PBEsol ΔSCF on HSE06 geometries run on SiO2 on (11-20) 4H-SiC, Si atom (bonded to 3 C at 1.89 to 1.95 Å and 1 Si at 2.46 Å; 1.8 Å from the defect's centre; 6.7 Å into the 4H-SiC from the interface) at a C vacancy (charge -2; 6.9 Å into the 4H-SiC from the interface) in a stack (remark: atoms' shifts narrowly missed their lab check; one small model of the interface; the frozen core made Si's shifts 12% too large in test molecules) finished: Si 2p core-level shift relative to the same atom in the defect-free structure = -1.55 eV, contribution of initial-state effects to the silicon 2p XPS shift compared with the same atom without the defect = -1.18 eV, Si 2p chemical shift due to final-state effects, relative to the same atom in the defect-free system = -0.37 eV
PBEsol ΔSCF on HSE06 geometries run on Si0.75Ge0.25(001) channel strained to Si with HfO2/SiO2 as gate dielectric, Si atom (bonded to 2 Si at 2.35 to 2.37 Å, 1 Ge at 2.39 Å and 1 Sb at 2.56 Å; bonded to the added Sb; 1.8 Å into the Si0.75Ge0.25 from the Si0.75Ge0.25/SiO2 interface at the channel's upper face) at a Si dangling bond (backed by one Ge, one O and one Si) with Sb in place of the Si (charge 0; 0.3 Å into the Si0.75Ge0.25 from the Si0.75Ge0.25/SiO2 interface at the channel's upper face) in a stack (remark: atoms' shifts narrowly missed their lab check; one small model of the interface; the alloy is an ordered stand-in; the frozen core made Si's shifts 12% too large in test molecules) finished: ΔE_B(Si 2p) with respect to the mean E_B inside the Si0.75Ge0.25 without the defect = -0.09 eV, initial-state Si 2p CLS vs. the mean line of the defect-free Si0.75Ge0.25 interior = -0.12 eV, final-state contribution to the Si 2p binding-energy shift relative to the mean line inside defect-free Si0.75Ge0.25 = 0.03 eV
r2SCAN ΔSCF run on hexagonal La2O3, lanthanum-site silicon adjacent to an interstitial hydrogen atom, charge +2, atom: Si with 4 O at 1.65 to 1.67 Å, part of the defect (remark: such values missed their lab check; the frozen core may make Si's shifts 10 to 20% too large) finished: Si 2p binding energy minus that of silicon substituting for lanthanum in charge state +1 = 0.11 eV, initial-state term of ΔE_B(Si 2p) (reference: Si on the La site, defect charge +1) = 0.10 eV, Si 2p XPS shift due to final-state effects (referenced to silicon substituting for lanthanum in the +1 charge state) = 0.01 eV
PBEsol ΔSCF on HSE06 geometries run on SiO2/Si(110), Si atom (bonded to 3 O at 1.61 to 1.63 Å and 1 Si at 2.32 Å; bonded to the added O; 1.3 Å into the amorphous SiO2 from the interface) at a Si dangling bond (backed by two O and one Si) with added OH (charge 0; 1.6 Å into the amorphous SiO2 from the interface) in a stack (remark: atoms' shifts narrowly missed their lab check; one small model of the interface; the frozen core made Si's shifts 12% too large in test molecules) finished: Si 2p core-level shift relative to the same atom in the defect-free structure = 0.37 eV, contribution of initial-state effects to the silicon 2p XPS shift compared with the same atom without the defect = 0.23 eV, Si 2p chemical shift due to final-state effects, relative to the same atom in the defect-free system = 0.14 eV
HSE06 ΔSCF run on monoclinic-phase (001) HfO2 on top of a-SiO2, Si atom (bonded to 4 O at 1.62 to 1.66 Å; 2.7 Å from the defect's centre; 4.4 Å into the amorphous SiO2 from the interface) at an O vacancy (charge +2; 6.2 Å into the amorphous SiO2 from the interface) in a stack (remark: atoms' shifts narrowly missed their lab check; one small model of the interface; includes a wider rearrangement of the stack; atoms move off their sites; the frozen core made Si's shifts 12% too large in test molecules; not converged with the cell's size) finished: Si 2p core-level shift with respect to the mean binding energy in the interior of a-SiO2 without the defect = 1.00 eV
r2SCAN ΔSCF on HSE06 geometries run on Si4O5N2/Si(001), Si atom (bonded to 1 O at 1.68 Å and 3 Si at 2.33 to 2.44 Å; bonded to the added O; 0.9 Å into the Si from the interface) at a Si dangling bond (backed by three Si, a model of the Pb1 centre) with added O (charge +1; 0.5 Å into the Si from the interface) in a stack (remark: atoms' shifts narrowly missed their lab check; one small model of the interface; the frozen core made Si's shifts 12% too large in test molecules) finished: Si 2p binding energy shift with respect to the average in the interior of defect-free silicon = 1.48 eV
PBEsol ΔSCF on HSE06 geometries run on HfO2 on Si(001), Si atom (bonded to 4 Si at 2.34 to 2.62 Å; 0.6 Å from the defect's centre; 4.2 Å into the Si from the interface) at a Si vacancy (charge 0; 4.6 Å into the Si from the interface) in a stack (remark: atoms' shifts narrowly missed their lab check; one small model of the interface; atoms move off their sites; the defect has rebonded away from its first site; the frozen core made Si's shifts 12% too large in test molecules) finished: Si 2p binding energy shift with respect to the average in the interior of defect-free silicon = 0.34 eV, Si 2p ΔBE (initial-state part, ref. mean BE inside the Si without the defect) = 0.53 eV, contribution of final-state effects to ΔE_B(Si 2p), measured from the mean E_B inside the Si without the defect = -0.19 eV
r2SCAN ΔSCF on HSE06 geometries run on SiO2/Si0.75Ge0.25(001) strained to Si, Si atom (bonded to 3 Si at 2.34 to 2.36 Å and 1 Ge at 2.37 Å; 4.9 Å from the defect's centre; 7.6 Å into the Si0.75Ge0.25 from the interface) at interstitial H (charge +1; 6.8 Å into the Si0.75Ge0.25 from the interface) in a stack (remark: atoms' shifts narrowly missed their lab check; one small model of the interface; the alloy is an ordered stand-in; the frozen core made Si's shifts 12% too large in test molecules) finished: ΔE_B(Si 2p) with respect to the mean E_B inside the Si0.75Ge0.25 without the defect = 0.25 eV
HSE06 ΔSCF on r2SCAN geometries run on bixbyite Y2O3, yttrium-site germanium adjacent to yttrium-site silicon, charge 0, on the Y site with 6 O at 2.25 to 2.33 Å and the Y site with 6 O at 2.28 Å, atom: Si with 4 O at 1.65 to 1.69 Å, part of the defect (remark: such values missed their lab check; the frozen core may make Si's shifts 10 to 20% too large) finished: Si 2p binding energy minus that of silicon substituting for yttrium in charge state +1 = -0.46 eV
HSE06 ΔSCF on r2SCAN geometries run on h-BN, boron-site carbon adjacent to boron-site silicon, at the measured lattice, charge 0, atom: Si with 3 N at 1.75 to 1.82 Å, part of the defect (remark: such values missed their lab check; the frozen core may make Si's shifts 10 to 20% too large; less sure, as charge may have moved towards the hole) finished: Si 2p binding energy minus that of silicon substituting for boron in charge state +1 = -3.42 eV
PBEsol ΔSCF on r2SCAN geometries run on alpha-quartz GeO2 (space group P3121), Hf on Ge's site next to Si on Ge's site, charge 0, atom: Si with 4 O at 1.61 to 1.64 Å, part of the defect (remark: such values missed their lab check; the frozen core may make Si's shifts 10 to 20% too large) finished: Si 2p binding energy minus that of silicon substituting for germanium in charge state 0 = -0.24 eV
HSE06 ΔSCF on r2SCAN geometries run on 4H-SiC, carbon-site nitrogen adjacent to carbon-site oxygen, 4H polytype, charge -1, on the C site with 4 Si at 1.89 Å and the C site with 4 Si at 1.88 to 1.90 Å, atom: Si with 1 O at 1.64 Å, 2 C at 1.87 to 1.89 Å and 2 Si at 2.34 to 2.64 Å, 1.6 Å from the defect (remark: such values missed their lab check; the frozen core may make Si's shifts 10 to 20% too large) finished: Si 2p core-level shift relative to the same site in the perfect crystal = -0.83 eV, ΔE_B(Si 2p) relative to the perfect-crystal Si site average = -0.85 eV